Calculated properties

r2SCAN+rVV10 gives intermetallic Sn4Bi3 (R-3m, #166) a volume of 30.7 A^3/atom.